Calculated properties

At the r2SCAN+D4 level, N₂O₆I₂ (C2) shows a magnetic moment of 0.0 Bohr magnetons per atom.
At the r2SCAN level, Fe₂SiP (Pmn2₁) shows a magnetic moment of 0.0 Bohr magnetons per atom.
At the HSE06 level, BNO4 (P3121) shows a magnetic moment of 0.0 Bohr magnetons per atom.
According to r2SCAN, Pb₂Lu (Cmcm) has a magnetic moment of 0.0 Bohr magnetons per atom.
At the r2SCAN level, MnZnBaN₂ (P4/nmm) shows a magnetic moment of 0.0 Bohr magnetons per atom.
According to r2SCAN+U, KCr(C₂O₄)₂·2H₂O (C2/m) (remark: the magnetic order is undecided) has a magnetic moment of 0.1 Bohr magnetons per atom.
According to r2SCAN, stannic selenite (P2₁/c) has a magnetic moment of 0.0 Bohr magnetons per atom.
At the r2SCAN level, TaHf₂LaO₈ (P2) shows a magnetic moment of 0.0 Bohr magnetons per atom.
At the r2SCAN level, ZnCeAsN (R-3m) shows a magnetic moment of 0.0 Bohr magnetons per atom.
At the r2SCAN+U level, FeMnSiO₄ (Imma) shows a magnetic moment of 0.0 Bohr magnetons per atom.
According to r2SCAN+rVV10, MnCaSi (P4/nmm) has a magnetic moment of 0.0 Bohr magnetons per atom.
According to PBEsol, Fe₂TlS₂ (I4/mmm) has a magnetic moment of 0.0 Bohr magnetons per atom.
According to r2SCAN, Zn₆CoP₄ (P-43m) has a magnetic moment of 0.0 Bohr magnetons per atom.
According to PBE, YCI (C2/m) has a magnetic moment of 0.0 Bohr magnetons per atom.
According to r2SCAN, ReTiBa₂O₆ (P4/mmm) has a magnetic moment of 0.0 Bohr magnetons per atom.
At the r2SCAN level, LiGdAl2 (Fm-3m) shows a magnetic moment of 0.0 Bohr magnetons per atom.
According to r2SCAN+rVV10, Cd₂CaP₂ (P-3m1) has a magnetic moment of 0.0 Bohr magnetons per atom.
According to r2SCAN+rVV10, PdCu₂Br₄ (P4/mcc) has a magnetic moment of 0.0 Bohr magnetons per atom.
At the r2SCAN level, KAgHgS2 (I-4m2) shows a magnetic moment of 0.0 Bohr magnetons per atom.
At the r2SCAN+U level, CrBa₄O₅ (Cmcm) shows a magnetic moment of 0.0 Bohr magnetons per atom.
According to r2SCAN, Zn₃Au₂K (P6/mmm) has a magnetic moment of 0.0 Bohr magnetons per atom.
According to rev-vdW-DF2, Mg₂BaP₂ (P-3m1) has a magnetic moment of 0.0 Bohr magnetons per atom.
According to r2SCAN+rVV10, InMgBr₃ (Pm-3m) has a magnetic moment of 0.0 Bohr magnetons per atom.
At the r2SCAN level, CrZrSi (Pnma) shows a magnetic moment of 0.0 Bohr magnetons per atom.
According to r2SCAN, SnReF8 (P4/mmm) has a magnetic moment of 0.0 Bohr magnetons per atom.
At the r2SCAN level, GaCd₂CuTe₄ (I-42m) shows a magnetic moment of 0.0 Bohr magnetons per atom.
At the r2SCAN level, Al₄Mo (C2) shows a magnetic moment of 0.0 Bohr magnetons per atom.
At the r2SCAN level, ordered Rb₀.₅Li₀.₅F (C2/c) shows a magnetic moment of 0.0 Bohr magnetons per atom.
At the rev-vdW-DF2 level, TeSe2 (P-3m1) shows a magnetic moment of 0.0 Bohr magnetons per atom.
According to PBE, RbIF6 (R-3m) has a magnetic moment of 0.0 Bohr magnetons per atom.
At the r2SCAN level, MnV₄B₂P (I4/mcm) shows a magnetic moment of 0.0 Bohr magnetons per atom.
According to r2SCAN, Sc4OsC4 (Pmmm) has a magnetic moment of 0.1 Bohr magnetons per atom.